DFT results

## YbPt (Pm-3m), -1.2% biaxial strain in the (111) plane
AM05 results
remark: doubtful: the average over energy may be far from the value at the Fermi level itself, and can even change the other way
D(E) averaged from about 0.2 eV below to about 0.2 eV above EF: 9.395 states/eV per atom

## Ni4 Sb1 Zr1 (F4̄3m), +2.4% biaxial strain parallel to (001)
r2SCAN results
D(E) averaged from about 0.2 eV below to about 0.2 eV above EF: 0.330 states/eV per atom
near-EF spin polarization: -66.20 %
maximum site-projected spin moment: 0.324 μ_B

## rock-salt YSe (Fm-3m)
LDA results
D(E) averaged from about 0.2 eV below to about 0.2 eV above EF: 0.519 states/eV per atom
mean Fermi speed: 8.129 10⁵ m/s

## Ti2N2Te (P-3m1)
HSE06 results
D(E) averaged from about 0.2 eV below to about 0.2 eV above EF: 0.207 states/eV per atom
Voigt–Reuss–Hill shear modulus: 68.84 GPa
Hill-averaged Young's modulus: 177.0 GPa
elastic stiffness coefficient c11: 255.4 GPa
elastic stiffness coefficient c12: 143.6 GPa
elastic stiffness coefficient c13: 69.46 GPa

## C1 Ca1 Co1 (P4/nmm)
MS-B86bl results
D(E) averaged from about 0.2 eV below to about 0.2 eV above EF: 0.379 states/eV per atom

## Cd2 Fe1 Pt3 (P4/mmm), fixed FePt₃Zn₂ cell
HSE06 results
D(E) averaged from about 0.2 eV below to about 0.2 eV above EF: 0.334 states/eV per atom
near-EF spin polarization: -35.86 %
maximum site-projected spin moment: 3.603 μ_B

## S6 Sn2 W1 (C2/m), under uniaxial strain of +2% in the [010] direction
rev-vdW-DF2 results
D(E) averaged from about 0.2 eV below to about 0.2 eV above EF: 0.485 states/eV per atom
ΔE vs. the undeformed cell: 2.336 meV atom⁻¹
uniaxial normal stress (compression negative): 1.878 GPa

## Cr2 Rh3 (I4/mmm), under +4.5% shear between [110] and [001]
OFR2 results
D(E) averaged from about 0.2 eV below to about 0.2 eV above EF: 0.987 states/eV per atom

## Au4 B1 Si1 (C2/m)
r2SCAN-L results
D(E) averaged from about 0.2 eV below to about 0.2 eV above EF: 0.281 states/eV per atom

## vanadium(IV) telluride (VTe₂) (R3m), external pressure of 1 GPa
rev-vdW-DF2 results
D(E) averaged from about 0.2 eV below to about 0.2 eV above EF: 0.519 states/eV per atom
mean Fermi speed: 2.493 10⁵ m/s
near-EF spin polarization: -46.15 %
maximum site-projected spin moment: 0.810 μ_B

## ZrSi (Cmmm), on the lattice of TiSi
LDA results
D(E) averaged from about 0.2 eV below to about 0.2 eV above EF: 0.318 states/eV per atom
mean Fermi speed: 8.107 10⁵ m/s

## Pd2AuAl (P4/mmm)
SCAN results
D(E) averaged from about 0.2 eV below to about 0.2 eV above EF: 0.309 states/eV per atom
mean Fermi speed: 8.369 10⁵ m/s

## vanadium digermanide (VGe₂) (P6₂22), +1% biaxial strain parallel to (0001)
LDA results
remark: doubtful: the average over energy may be far from the value at the Fermi level itself, and can even change the other way
D(E) averaged from about 0.2 eV below to about 0.2 eV above EF: 0.610 states/eV per atom

## Mn2 Ti7 (C2/m)
r2SCAN results
D(E) averaged from about 0.2 eV below to about 0.2 eV above EF: 0.906 states/eV per atom

## La3PbB (Pm-3m), on the lattice of Tm3PbB
PBEsol results
D(E) averaged from about 0.2 eV below to about 0.2 eV above EF: 0.544 states/eV per atom

## LuB2C2 (P4/mbm)
revTPSS results
D(E) averaged from about 0.2 eV below to about 0.2 eV above EF: 0.157 states/eV per atom

## Al4 Ca1 Ge2 Pt1 (R3̄m)
r2SCAN results
D(E) averaged from about 0.2 eV below to about 0.2 eV above EF: 0.303 states/eV per atom

## Ru5NiCu4 (P3m1)
v2-sregTM results
D(E) averaged from about 0.2 eV below to about 0.2 eV above EF: 0.888 states/eV per atom
near-EF spin polarization: 5.53 %

## Ag5Au3 (Amm2)
BEEF-vdW results
D(E) averaged from about 0.2 eV below to about 0.2 eV above EF: 0.288 states/eV per atom

## Co2AgSb4 (R-3m)
HSE06 results
D(E) averaged from about 0.2 eV below to about 0.2 eV above EF: 0.299 states/eV per atom
Voigt–Reuss–Hill shear modulus: 28.92 GPa
Hill-averaged Young's modulus: 78.82 GPa
elastic stiffness coefficient c11: 149.5 GPa
elastic stiffness coefficient c12: 88.23 GPa
elastic stiffness coefficient c13: 71.18 GPa

## Ag1 Cu1 (P2₁/m), under uniaxial strain of -0.75% in the [001] direction
PBEsol results
D(E) averaged from about 0.2 eV below to about 0.2 eV above EF: 0.311 states/eV per atom
ΔE vs. the undeformed cell: 0.279 meV atom⁻¹
uniaxial normal stress (compression negative): -0.605 GPa

## Nb1 Ta3 (Cmcm), under +2.25% shear between [001] and [100]
mBEEF results
D(E) averaged from about 0.2 eV below to about 0.2 eV above EF: 1.350 states/eV per atom

## In1 Sn2 Te4 (P2/m)
SG4 results
D(E) averaged from about 0.2 eV below to about 0.2 eV above EF: 0.383 states/eV per atom

## Al2 As3 In2 P1 (Cmmm), external pressure of 8 GPa
mBEEF results
D(E) averaged from about 0.2 eV below to about 0.2 eV above EF: 0.400 states/eV per atom

## Au1 Pt5 (Cmmm)
PBEsol results
D(E) averaged from about 0.2 eV below to about 0.2 eV above EF: 1.411 states/eV per atom

## Ni3 Se2 Tl2 (R3̄m)
r2SCAN+rVV10 results
D(E) averaged from about 0.2 eV below to about 0.2 eV above EF: 0.674 states/eV per atom

## Co1 Pt4 (I4/mmm), +1.6% biaxial strain parallel to (001)
LDA results
D(E) averaged from about 0.2 eV below to about 0.2 eV above EF: 1.432 states/eV per atom
near-EF spin polarization: -7.52 %
maximum site-projected spin moment: 1.901 μ_B
⟨σ∥⟩ (tension positive): 5.391 GPa

## Cu1 Ni2 Sn1 (Ama2), external pressure of 4 GPa
LDA results
D(E) averaged from about 0.2 eV below to about 0.2 eV above EF: 0.580 states/eV per atom

## Rh2 Ru1 Sn3 U3 (P6̄), +1.5% biaxial strain parallel to (0001)
PBEsol results
D(E) averaged from about 0.2 eV below to about 0.2 eV above EF: 1.926 states/eV per atom
near-EF spin polarization: 88.05 %
maximum site-projected spin moment: 1.847 μ_B
ΔE vs. the undeformed cell: 4.458 meV atom⁻¹
⟨σ∥⟩ (tension positive): 2.236 GPa

## Cu4 Pt1 Rh3 (P2/m)
OFR2 results
D(E) averaged from about 0.2 eV below to about 0.2 eV above EF: 0.909 states/eV per atom

## S6 Ta1 W2 (Cm), under uniaxial strain of -1.6% in the [010] direction
r2SCAN+D3(BJ) results
D(E) averaged from about 0.2 eV below to about 0.2 eV above EF: 0.301 states/eV per atom
ΔE vs. the undeformed cell: 3.567 meV atom⁻¹
uniaxial normal stress (compression negative): -3.799 GPa

## Nb2Ni3 (I4/mmm)
r2SCAN results
D(E) averaged from about 0.2 eV below to about 0.2 eV above EF: 1.173 states/eV per atom